CuInHfSe3 (Cmcm) / DFT-r2SCAN / density 7.05 g/cm³ / energy above competing phases 74 meV/atom / cohesive energy 4.30 eV/atom
Li2MgB4C4 (C2/m) / r²SCAN+rVV10 / density 2.32 g/cm³ / energy above competing phases 8 meV/atom / cohesive energy 5.90 eV/atom
Nb3As (Pm-3n) / DFT-r2SCAN / formation energy -0.43 eV per atom
(210) barium molybdate surface (Pnma, No. 62), against: GaAs / HSE06, as a correction to r²SCAN+U (remark: the crystal distorts in a learned potential) / ionisation energy by HSE06 8.82 eV / electron affinity by HSE06 2.92 eV
Ti7AgGa2 (P4/mmm) / DFT-PBEsol / bulk modulus 126 GPa
ordered Ge0.5Si0.5 (I-4m2, No. 119) / the study of doping limits (r²SCAN, against HSE06's band edges) / p-type doping limit above the valence-band top -1.55 eV / n-type doping limit below the conduction-band bottom -0.70 eV
TiMoC2 (I41/amd), interstitial H / DFT-r2SCAN / binding energy of one added H atom -1.40 eV / volume that one added H atom takes up 5.6 Å³ / change of the cell's net moment with one H atom added 0.00 μB
(110) Li3Ba3Lu2BiO9 surface (C222_1, No. 20) / DFT-r2SCAN / semilocal ionisation energy 3.18 eV / semilocal electron affinity 0.30 eV